DFT results

crystal; case; method; remark; result
SF₆ adsorbed on GaN(0001) with NH₂ on 3/4 of the top Ga atoms and NH₃ on the remaining 1/4; coverage 0.95 × 10¹⁴ cm⁻², molecular state; rev-vdW-DF2//r2SCAN+rVV10; "not checked against measurements; the slab has an unscreened polarization field"; adsorption energy (negative if bound) -0.17 eV
CH3Cl adsorbed on Al/Ru-terminated RuAl(110); -; rev-vdW-DF2; this method missed its lab check; "adsorption energy (negative if bound) -0.69 eV; formation energy (against CH4(g), HCl(g) and H2(g)) 0.16 eV"
HCHO/Rh(100); -; RPBE//rev-vdW-DF2; the same calculation in rev-vdW-DF2 missed its lab check; "adsorption energy (negative if bound) -0.63 eV; formation energy (against CH4(g), H2O(g) and H2(g)) 1.73 eV"
Ti(N(CH3)2)2Cl2 adsorbed on Si-terminated C49-TiSi2(021) (axes a < c < b); -; RPBE//rev-vdW-DF2; "the same calculation in rev-vdW-DF2 missed its lab check; some starts fell apart, so it may be short-lived"; "adsorption energy (negative if bound) 0.32 eV; formation energy (against Ti(s), CH4(g), NH3(g), HCl(g) and H2(g)) 1.36 eV"
N₂O on the (0001) surface of ruthenium precovered with 9.8 CO species per nm²; simulation cell of 1.02 nm² in the surface plane; optB88-vdW//rev-vdW-DF2; the same calculation in rev-vdW-DF2 missed its lab check on clean surfaces; adsorption energy (negative if bound) -0.85 eV
SiBrI₃ on the Si-terminated ZrSi₂(021) surface (axes c < a < b); -; RPBE//rev-vdW-DF2; "the same calculation in rev-vdW-DF2 missed its lab check; an adsorbed state has a lower form, perhaps behind a barrier; some starts fell apart, so it may be short-lived"; "adsorption energy (negative if bound) 0.60 eV; formation energy (against HBr(g), SiH4(g), HI(g) and H2(g)) -1.79 eV"
acetylacetone (enol) adsorbed on fluorinated anatase TiO2(001), with 4.7 terminal F per nm²; coverage 0.78 per nm², intact; HSE06-D3//r2SCAN+rVV10; "not checked against measurements; the real surface's reconstruction is left out"; adsorption energy (negative if bound) -1.15 eV
MeOH adsorbed on bare monoclinic ZrO2(001); coverage 0.93 per nm², intact; r2SCAN+rVV10; "the surface is metastable, as it has a lower form; at best metastable, as a reacted form is lower in r2SCAN+rVV10"; adsorption energy (negative if bound) -1.70 eV
GaMe3 adsorbed on β-Si3N4(0001) with 6.0 Si-H and 6.0 NH per nm²; coverage 0.67 per nm², intact; r2SCAN+rVV10; not checked against measurements; adsorption energy (negative if bound) -0.74 eV
Ta(NtBu)(NEt2)3 adsorbed on 4H-SiC(0001), with one H on each top Si atom; coverage 0.64 per nm², intact; rev-vdW-DF2//r2SCAN+rVV10; not checked against measurements; adsorption energy (negative if bound) -0.75 eV
Ni(CH₂CHCH₂)₂ on NiSi₂(111) with Si termination and an Cl precoverage of 7.8 per nm²; simulation cell of 1.15 nm² in the surface plane; optB88-vdW//rev-vdW-DF2; "the same calculation in rev-vdW-DF2 missed its lab check on clean surfaces; it may split as it lands"; adsorption energy (negative if bound) -0.76 eV
NbBr₅ on NbSi₂(101̄2) with Si termination and an H precoverage of 9.8 per nm²; simulation cell of 1.53 nm² in the surface plane; RPBE//rev-vdW-DF2; "the same calculation in rev-vdW-DF2 missed its lab check on clean surfaces; the surface itself rearranges; the layer rearranges into a higher form than its reference, and a lower one may exist; it may split as it lands"; adsorption energy (negative if bound) 0.42 eV
Si(OEt)4 adsorbed on bare monoclinic HfO2(001); coverage 0.95 × 10¹⁴ cm⁻², molecular state; HSE06-D3//r2SCAN+rVV10; "not checked against measurements; partly dissociated, with a bond stretched by over 18%; the surface is metastable, as it has a lower form; at best metastable, as a reacted form is lower in r2SCAN+rVV10"; adsorption energy (negative if bound) -3.73 eV
NO on the (110) surface of molybdenum precovered with 2.7 CH₂CHCH₂ species per nm²; simulation cell of 1.12 nm² in the surface plane; r2SCAN+rVV10//rev-vdW-DF2; the same calculation in rev-vdW-DF2 missed its lab check on clean surfaces; "adsorption energy (negative if bound) -3.97 eV; change in adsorption energy from the clean surface (positive if weaker) -0.01 eV"
CH₃/CoSi(100) adsorption system (Co/Si-terminated, 4.3 PF₃/nm² preadsorbed); simulation cell of 1.17 nm² in the surface plane; rev-vdW-DF2; this method missed its lab check on clean surfaces; "adsorption energy (negative if bound) -2.37 eV; change in adsorption energy from the clean surface (positive if weaker) -0.07 eV"
MoF₆ on an initially clean (110) surface of GaAs; coverage 0.74 × 10¹⁴ cm⁻², molecular state; r2SCAN+rVV10; this method missed its lab check; adsorption energy (negative if bound) -0.89 eV
AlMe2(OiPr) adsorbed on Si(111), with one Cl on each top Si atom; coverage 0.87 × 10¹⁴ cm⁻², molecular state; ωB97M-V//r2SCAN+rVV10; "not checked against measurements; counts from the monomer, though the vapour can be largely dimers; at best metastable, as a reacted form is lower in r2SCAN+rVV10"; adsorption energy (negative if bound) -0.55 eV
CH₃CH₂CH₂N(CH₃)CH₃ on θ-CuAl₂(101), Al/Cu termination; -; rev-vdW-DF2; this method missed its lab check; "adsorption energy (negative if bound) -1.18 eV; formation energy (against CH4(g), NH3(g) and H2(g)) 2.66 eV"
1,3-c-C6H8 adsorbate on Pt(111); chd: 1,3-cyclohexadiene; optB88-vdW//rev-vdW-DF2; the same calculation in rev-vdW-DF2 missed its lab check; "adsorption energy (negative if bound) -2.32 eV; formation energy (against CH4(g) and H2(g)) 4.19 eV"
octafluorocyclobutane adsorbed on α-cristobalite SiO2(101) with 4.9 F per nm²; coverage 0.61 × 10¹⁴ cm⁻², molecular state; RPBE-D3//r2SCAN+rVV10; not checked against measurements; adsorption energy (negative if bound) -0.21 eV
CH2CHNCH2 adsorbed on Al-terminated NiAl(100); -; optB88-vdW//rev-vdW-DF2; the same calculation in rev-vdW-DF2 missed its lab check; "adsorption energy (negative if bound) -3.45 eV; formation energy (against CH4(g), NH3(g) and H2(g)) 1.48 eV"
AlEt3 adsorbed on Ge(100)-(2×1), with one OH and one H on each dimer, and every OH on the same side of the row; coverage 0.78 per nm², intact; r2SCAN+rVV10; "not checked against measurements; counts from the monomer, though the vapour can be largely dimers; at best metastable, as a reacted form is lower in r2SCAN+rVV10"; adsorption energy (negative if bound) -1.67 eV
AlI₃ adsorbate on the CoAl(110) slab with mixed Al–Co termination and a pre-existing Al adlayer of 14.3 atoms/nm²; simulation cell of 0.91 nm² in the surface plane; rev-vdW-DF2; this method missed its lab check on clean surfaces; adsorption energy (negative if bound) -2.75 eV
Hf(NEtMe)4 adsorbed on bare Si0.5Ge0.5(100), with buckled dimers (p(2×2)); coverage 0.41 × 10¹⁴ cm⁻², molecular state; r2SCAN+rVV10; "this method missed its lab check; one random arrangement of the alloy"; adsorption energy (negative if bound) -3.85 eV